Task: estimate the PBEsol result for NiIn2 (space group P4/mmm).
Answer: Θ_D (elastic) 278.6 K

Task: estimate the PBEsol result for rhombohedral Cd1 Mg3 S1 Te3 (space group R3m).
Answer: Θ_D (elastic) 193.6 K

Q: What does PBEsol give for tetragonal Be2 Ge1 P4 Sn1 (space group I-4)?
A: The Θ_D (elastic) is 486.4 K.

Q: What does PBEsol give for monoclinic Hg1 Mg1 Te4 Zn2 (space group Cm)?
A: The Θ_D (elastic) is 180.0 K.

Q: What does HSE06 give for RbK2TlBr4 (space group P2/m)?
A: The Θ_D (elastic) is 137.2 K.

Q: What does LDA give for trigonal Ba3 S1 Se2 (space group P-3m1)?
A: The Θ_D (elastic) is 232.8 K.

Task: estimate the PBEsol result for rhombohedral Bi1 Hf2 Na1 O6 (space group R3).
Answer: Θ_D (elastic) 398.4 K

Task: estimate the PBEsol result for triclinic Au2 Ba1 Se1 Si1 Te3 (space group P1).
Answer: Θ_D (elastic) 130.8 K

Q: What does PBEsol give for tetragonal Bi1 I2 La1 O2 (space group P4mm)?
A: The Θ_D (elastic) is 178.3 K.

Q: What does AM05 give for trigonal H6 Li1 Na2 Rh1 (space group P-3m1)?
A: The Θ_D (elastic) is 357.4 K.

Q: What does HSE06 give for orthorhombic C4 Hf3 Ti1 (space group Cmmm)?
A: The Θ_D (elastic) is 612.6 K.

Task: estimate the r²SCAN result for orthorhombic As1 Sc2 Se1 (space group Pmmn).
Answer: Θ_D (elastic) 413.9 K

Q: What does PET-OMat-S+D3(BJ) (machine-learned potential) give for monoclinic Li2 S1 Sc2 Se4 Zn1 (space group Cm)?
A: The Θ_D (elastic) is 179.4 K.

Q: What does PBEsol give for trigonal Br6 Cd1 Rh1 Tl1 (space group P312)?
A: The Θ_D (elastic) is 122.7 K.

Q: What does r²SCAN give for monoclinic Ag1 Ga1 O2 (space group C2/m)?
A: The Θ_D (elastic) is 382.7 K.

Q: What does SevenNet-l3i5 (machine-learned potential) give for Ba2Bi2O2Se3 (space group C2/m)?
A: The Θ_D (elastic) is 171.9 K.